DFT results

[r²SCAN+rVV10] clean NiSi(010) (Pnma setting, b the shortest axis), surface Ni atom (bonded to 5 Si, and to Ga of the adsorbate; 0.1 Å above the adsorbate-free surface's top heavy atom) beside reacted GaMe3 (split into CH3Ga (on Ni and Si) and 2 × CH3 (on Si)), adsorbate coverage of 0.89 per nm² (remark: the thin slab distorts; the surface is metastable, as it has a lower form; other products may be lower): Ni-Si bond length (min) = 2.27 Å, d_max(Ni–Si) = 2.44 Å, interatomic distance of the Ni-Ga bond (substrate to adsorbate) = 2.71 Å